Formula & Space group & Functional & Remark & Mixing enthalpy with respect to P4/mmm VRuPt$_2$ and P4/mmm VRuAu$_2$ [meV atom⁻¹] \\
\hline
VRuPtAu & Pmmm & r²SCAN & doubtful: the cell and its end members may not have kept one structure & 46.28 \\